[GGA-PBEsol] hexagonal Ru in P6_3/mmc, randomly distributed substitutional Mn on Ru sites, c = 3.1/100 per lattice site, FM starting guess: typical Mn–Mn NN distance = 3.69 Å, typical separation of Mn from its nearest Ru neighbour = 2.58 Å, typical Ru–Ru NN distance = 2.61 Å